Be₂MnTc [P4/nmm, no. 129] / GGA-PBE / theoretical band-gap energy 0.0 eV
FeMn₂NaO₄ [I4̄2m, no. 121] / r2SCAN+U / theoretical band-gap energy 1.4 eV